First-principles data

Within r2SCAN+rVV10, tetragonal Cr4InGa in #129 (remark: doubtful: it includes the strain energy of another functional's geometry) is found to have a formation energy of 0.15 eV per atom.